Computed values

According to HSE06 on r2SCAN+rVV10 geometries, cation-codoped polar orthorhombic Hf$_{0.5}$Zr$_{0.5}$O$_2$ containing In (12.5% of cation sites) and Ta (12.5% of cation sites) (stress-free, one quasi-random Hf12Zr12In4Ta4O64 cell) (remark: not checked against measurements) has a computed band gap E$_g$ (counting any defect levels) of 5.2 eV.
According to HSE06 on r2SCAN+rVV10 geometries, the 180° domain wall on (21-30) in wurtzite ZnO (an IDB* with a kink every 2½ cells, whose step moves those kinks, at -1% biaxial strain across the polar axis) (remark: not checked against measurements; small changes of the gap are unreliable) has a computed band gap E$_g$ (of a single domain, on the supercell's k-mesh) of 2.5 eV, a computed band gap E$_g$ (with the walls, on the supercell's k-mesh) of 2.5 eV, a valence band maximum relative to that of a single domain of 0.03 eV and a CBO relative to a single domain of 0.03 eV.